First-principles data

r2SCAN run on CuAu₃F₉ (space group No. 20) finished: calculated band gap = 0.7 eV
r2SCAN run on Zr₁₃Bi₃ (space group No. 38) finished: calculated band gap = 0.0 eV
r2SCAN run on La₃RhIrPtSn₃ (space group No. 174) finished: calculated band gap = 0.0 eV
HSE06 run on IrPSeS₃ (space group No. 12) finished: calculated band gap = 2.4 eV
HSE06 run on Rb₂CuCl₇ (space group No. 139) finished: calculated band gap = 1.7 eV
r2SCAN run on Cs₂ZnH₄ (space group No. 62) finished: calculated band gap = 4.3 eV
HSE06 run on CsAgLaBr₆ (space group No. 5) finished: calculated band gap = 1.3 eV
HSE06 run on ZnCm6Si2S14 (space group P3) finished: calculated band gap = 3.0 eV